crystal & symmetry & method & remark & result \\
\hline
MgBeTe2 & P-4m2 & r²SCAN + spin-orbit coupling & - & hole-band spin splitting 0.00 meV; magnitude of the conduction-band spin splitting 0.00 meV \\
DyCuPb & P6_3mc & DFT (r2SCAN) & 4f levels left out & calculated E_gap 0.00 eV \\
W2Mo & C2/m & DFT (r2SCAN) & - & density of states at the Fermi energy 0.42 per eV per atom \\
Li4FeAlO6 & C2 & r²SCAN+U & - & average Bader volume per Li atom 2.8 Å^3; average Bader volume per Fe atom 6.2 Å^3; average Bader volume per Al atom 3.1 Å^3; average Bader volume per O atom 12.8 Å^3 \\
V3Cr2Ni & P4/mmm & DFT (r2SCAN) & - & magnetization M 0.14 μB per atom \\
NiCu3Ga & Cmcm & DFT (r2SCAN) & - & n(Ga 4p) per atom summed over filled states 2.7; barycentre of the filled part of the Ga 4p band referenced to the Fermi energy -4.06 eV \\
LaP5 (lanthanum pentaphosphide) & P2_1/m & r²SCAN shifted to the HSE06 gap & - & refractive index at 589 nm for light polarized nearly perpendicular to the ab plane 3.79; n (E ∥ b, λ = 589 nm) 3.83; refractive index for 589 nm light polarised at an angle of 4° to the a-axis 3.91 \\
Pd2SbTe3 & P-3m1 & DFT (r2SCAN) & - & n(Te 5s) per atom summed over filled states 1.9; barycentre of the filled part of the Te 5s band referenced to the Fermi energy -11.66 eV; n(Te 5p) per atom summed over filled states 4.1; barycentre of the filled part of the Te 5p band referenced to the Fermi energy -3.39 eV \\
C20H15N3O2 & P-1 & r²SCAN+rVV10 shifted to the HSE06 gap & - & n(0) 1.85; ion-clamped dielectric constant 3.44; refractive index at a wavelength of 589 nm 1.94; Δn(λ → ∞) 0.364; birefringence (λ = 589 nm) 0.417; constringence 13 \\
ErMnGe & Pnma & DFT (r2SCAN) & 4f moments left out & d ln μ/d ln V of the magnetic moment μ 0.61; K 85.2 GPa \\
Tl2BaNbCl8 & P2/m & r²SCAN+rVV10 & - & magnetization M 0.00 μB per atom \\
SrTaTeO6 & P-31c & DFT (r2SCAN) & - & ε″ (interband, 3 eV) 2.0; ε″ (interband, 5 eV) 1.2 \\
CsYVCl6 & P312 & r²SCAN+U+rVV10 & - & electron effective mass m* 4.80 m0 \\
InPaSe3 & Cmcm & r²SCAN + spin-orbit coupling & - & hole-band spin splitting 0.00 meV; spin-splitting parameter α of the valence band 0.00 eV Å; magnitude of the conduction-band spin splitting 0.00 meV; spin-splitting coefficient α for conduction electrons 0.00 eV Å \\
LaHg2 & P6/mmm & DFT (r2SCAN) & - & C11 125 GPa; C12 49.8 GPa; C13 43.5 GPa; C33 51.7 GPa; C44 20.4 GPa \\
K2PuBr2Cl4 & C2/m & r²SCAN+U & - & n(K 3p) per atom summed over filled states 6.0; DOS-weighted average of E − E_VBM over occupied K 3p states -11.92 eV; n(Pu 6d) per atom summed over filled states 2.3; n(Pu 5f) per atom summed over filled states 4.9; DOS-weighted average of E − E_VBM over occupied Pu 5f states -1.60 eV; n(Br 4p) per atom summed over filled states 5.4 \\